DFT results

We ran hybrid DFT (HSE06) on SnAlF₅ [Immm, #71] and found that its calculated smallest valence-to-conduction band gap at the same k-point is 5.376 eV and its median optical transition energy is 9.608 eV. We ran rev-vdW-DF2 on Pt₅S₂Se₄Te₄ [P3m1, #156] and found that its enthalpy of formation is -0.4 eV atom⁻¹. When ScSbS [P4/nmm, #129] (under uniaxial strain of +4.5% in the [001] direction) is calculated with DFT (r2SCAN), the mean strain normal to the load axis is -0.608 %. When LaEu₂Al₆Ge₆ [P-31m, #162] is calculated with DFT-PBEsol, the total magnetic moment per atom is 0.9 μ_B/atom.